Computed values

crystal & space group & system & functional & remark & substitution energy [eV] \\
\hline
trigonal HfNiAuAl & P$\bar{3}$m1, no. 164 & Hf-site Ta (TaHf), 1 in 8 & rVV10 & doubtful: it includes the strain energy of another functional's geometry & 1.28 \\